Computed values

At the ωB97X-D3(BJ) level, gaseous MnCp(C2H4)(CO)2⁺ (doublet, cation of: dicarbonyl(cyclopentadienyl)(ethylene)manganese) shows a shortest Mn-C distance (center to ligand) of 1.863 Å, a longest Mn-C distance (center to ligand) of 2.267 Å, a C-Mn-C angle of 88 degrees, a smallest C-Mn-C2H4 angle of 94 degrees, a largest C-Mn-C2H4 angle of 96 degrees and a smallest C-Mn-Cp angle of 119 degrees.